* tetragonal LaOPTi (P4/nmm, No. 129): DFT-LDA electronic DOS in a window of about ±0.4 eV centered on the Fermi energy 0.496 states/eV per atom
* PbSn3Te4 (Cmmm), In substituting for Sn (site 1 of 2), 1 in 12: r²SCAN substitution energy -0.1 eV
* monoclinic CdGe2Na6 (010) (C2/m, No. 12), 5.2 Å film: r²SCAN WF 2.3 eV
* tetragonal ordered MgS0.5Se0.5 (110) (I-42d, No. 122), 8.2 Å film: r²SCAN surface formation energy 0.6 J m⁻²
* orthorhombic ordered Ga0.5Al0.5P0.25As0.75 (Pmm2, No. 25): HSEsol calculated maximum bandgap in the neighbourhood of the Fermi energy 1.877 eV, calculated energy gap between occupied and unoccupied states 1.877 eV
* trigonal Al3BN2P2 (11-20) (P3m1, No. 156), 6.6 Å film: r2SCAN+D3(BJ)-ATM E_vac − E_VBM 5.3 eV
* trigonal InPdPtY (P-3m1, No. 164), V_Pt (q = 0) defect, 32-atom cell: MGGAC electronic DOS in a window of about ±0.4 eV centered on the Fermi energy 0.528 states/eV per atom
* cubic Co5Zr (F-43m, No. 216), Au_Co defect (16-fold site), 1 in 20: DFT-LDA (remark: doubtful: it includes the strain energy of another functional's geometry) substitution energy -0.5 eV